Simulation summary

- SiC (space group Pbam): DFT-HSE06 magnetic moment 0.0 μB/atom
- Cd$_3$Sr$_3$Sb$_4$ (space group I$\bar{4}$3d): DFT-r2SCAN magnetic moment 0.0 μB/atom
- CdBi$_2$Se$_4$ (space group Fd$\bar{3}$m): DFT-r2SCAN magnetic moment 0.0 μB/atom
- Ti$_7$La$_4$Pb$_4$O$_{24}$ (space group Cmce): r2SCANh magnetic moment 0.0 μB/atom
- HgBaS$_2$ (space group C2/m): DFT-PBEsol magnetic moment 0.0 μB/atom
- Sc$_2$O$_2$Te (space group C2/c): DFT-r2SCAN magnetic moment 0.0 μB/atom
- InTlCs$_2$Sb$_2$ (space group C2/c): r2SCAN+rVV10 magnetic moment 0.0 μB/atom
- GaYLuSbO$_7$ (space group P4$_1$22): DFT-r2SCAN magnetic moment 0.0 μB/atom